Calculated properties

Within DFT-LDA, Sc2NiGa [P4/mmm] is found to have a DOS within ~0.2 eV of E<sub>F</sub> of 0.622 states/eV per atom and an average v<sub>F</sub> of 3.667 10⁵ m/s. Within BEEF-vdW, Zr<sub>2</sub>Co<sub>2</sub>Sn [P4/mbm] (uniaxial strain ε = +1.5% along [001]) is found to have a DOS within ~0.2 eV of E<sub>F</sub> of 0.898 states/eV per atom, an energy difference ΔE with respect to the unstrained lattice of 1.426 meV/atom and a longitudinal stress in uniaxial tension (+) or compression (−) of 1.572 GPa. CoPt<sub>2</sub> [I4/mmm] (biaxially strained by +2% in the (001) plane, cell otherwise fixed) was studied in r²SCAN, where its DOS within ~0.2 eV of E<sub>F</sub> equals 0.689 states/eV per atom, its average v<sub>F</sub> equals 5.193 10⁵ m/s, its spin polarization ratio near the Fermi energy equals -49.54 % and its largest local magnetic moment (spin contribution) equals 2.234 Bohr magnetons. Within GGA-PBEsol, SrLaGa8 [C2/m] is found to have a DOS within ~0.2 eV of E<sub>F</sub> of 0.304 states/eV per atom.